Calculations on rhombohedral YSc2InN4 (#160) (under biaxial strain of -1.2% in the (0001) plane) with DFT (PBEsol) yield an electron effective mass of 0.39 mₑ.
With DFT (PBEsol), we obtain for tetragonal Ba3In2O6 (#139) (under biaxial strain of -1.6% in the (100) plane) an electron effective mass of 0.31 mₑ.